Computed values

Calculations on a vacancy of Hf in HfO2 [Pca21] (charge -1, spin 1/2, about C1 symmetry, nucleus: Hf with 7 O at 1.98 to 2.27 Å, 4.59 Å from the atom with the most spin) with PBEsol on HSE06 geometries (remark: the state is in doubt; the electron may be partly the host's own; the isotropic part lacks core polarization) yield an isotropic ¹⁷⁷Hf hyperfine coupling a of -1.05 MHz and an axial ¹⁷⁷Hf hyperfine coupling b (A∥ = a + 2b) of 1.25 MHz.